Calculated properties

Crystal; Symmetry; Theory; Density of states N(E) averaged over approximately E_F ± 0.2 eV [states/eV per atom]
Pt₂NiIrAl₆; No. 156; r2SCAN+rVV10; 0.272